Calculated properties

Compound	System	Theory	Remark	Closest approach of the molecule's Mo to any surface F atom [Å]	Closest approach of the molecule's O to any surface Hf atom [Å]	Height of the precursor Mo atom above the topmost heavy atom of the undisturbed layer [Å]	Bader charge of the adsorbate [e]
amorphous HfO2 with 6.7 F per nm²	MoO2Cl2 adsorbed on a full inhibitor layer of (dimethylamino)trimethylsilane (bound by SiMe3(NMe2) + F* → C2H6N* + SiC3H9F; 2.5 per nm²), less one molecule per cell,, 1.19 nm² cell	r2SCAN+rVV10	one patch of a glass that a learned potential made; the slab has a lower form	2.17	2.19	0.4	-0.01